DFT results

BeAl2C2 (space group P-4m2) was studied in r²SCAN, where its mean atomic volume equals 10 Å³ per atom.
Cs2Pt (space group P63/mmc) was studied in r²SCAN, where its mean atomic volume equals 38 Å³ per atom.
AgBiTe$_{3}$ (space group R$\bar{3}$m, #166) was studied in r2SCAN+D4, where its mean atomic volume equals 30 Å³ per atom.
Within r2SCAN+rVV10, quadruple perovskite PbHg$_{3}$Ti$_{4}$O$_{12}$ (space group Im$\bar{3}$, #204) is found to have a mean atomic volume of 11 Å³ per atom.
Within r²SCAN, Cs$_{4}$Mg$_{3}$Cl$_{10}$ (space group Cmce, #64) is found to have a mean atomic volume of 30 Å³ per atom.
Within r2SCAN+rVV10, KLaCd2Te4 (space group P-3m1) is found to have a mean atomic volume of 37 Å³ per atom.
WFe2B2 (space group P42/mnm) was studied in r²SCAN, where its mean atomic volume equals 10 Å³ per atom.
Within r2SCAN+rVV10, PbBiHfO$_{4}$Cl (space group P2$_{1}$/c, #14) is found to have a mean atomic volume of 16 Å³ per atom.
Within r²SCAN, cubic perovskite barium metasilicate is found to have a mean atomic volume of 11 Å³ per atom.
Within r²SCAN, RhIrAl$_{2}$ (space group Fm$\bar{3}$m, #225) is found to have a mean atomic volume of 13 Å³ per atom.
Within HSE06+D3, Be2TeSe (space group I-42d) is found to have a mean atomic volume of 19 Å³ per atom.
Within HSE, MgBeMn$_{2}$Ga$_{4}$Mo$_{3}$O$_{16}$ (space group P3m1, #156) is found to have a mean atomic volume of 11 Å³ per atom.
Within HSE, Cu$_{4}$Ti$_{11}$S$_{24}$ (space group R$\bar{3}$, #148) is found to have a mean atomic volume of 19 Å³ per atom.
Within r2SCAN+U, AlTiBO$_{5}$ (space group P$\bar{1}$, #2) is found to have a mean atomic volume of 9 Å³ per atom.
Within r²SCAN, Sr2Ga (space group Pnma) is found to have a mean atomic volume of 36 Å³ per atom.
Within r2SCAN+rVV10, Cs$_{6}$PdTa$_{4}$Cl$_{4}$F$_{24}$ (space group P$\bar{1}$, #2) is found to have a mean atomic volume of 21 Å³ per atom.